First-principles data

Calculations on In6Bi3Pt [No. 8] with GGA-PBEsol yield a volume per atom of 28.0 Å3/atom.